Simulation summary

LDA gives In2AuCo [Cmmm] a density of electronic states g(E) within roughly 0.4 eV on either side of the Fermi level of 0.738 states/eV per atom and a near-EF spin polarization of -26.94 %. r2SCAN predicts that a neutral N vacancy (V_N) (next to 1 Hf, 3 Ti and 2 Zr) in Ti3Zr2HfN6 [P1] (36-atom cell) has a density of electronic states g(E) within roughly 0.4 eV on either side of the Fermi level of 0.392 states/eV per atom.